DFT results

monoclinic MnMo2S4 (space group C2/m)
functional: DFT-r2SCAN
electron effective mass: 2.20 m_e

hexagonal TiNbSn (space group P6_3/mmc)
functional: DFT-r2SCAN
mean interband ε2 from 800 to 2500 nm: 34